{"compound": "SnMoS2Se2", "space_group": "P3m1, No. 156", "system": "neutral vacant Mo site (site 2 of 2), 36-atom cell, from the pure elements", "method": "PET-MAD-S 1.6 (machine-learned potential)", "remark": "doubtful: it includes the strain energy of another functional's geometry", "defect formation energy [eV]": 4.8}
{"compound": "rock-salt yttrium nitride", "system": "(001) surface plane, 22.1 Å film", "method": "r2SCAN", "mean nearest-neighbour distance [angstrom]": 2.405, "z_max − z_min of the slab's atomic positions [angstrom]": 19.47, "shortest interatomic distance [angstrom]": 2.342}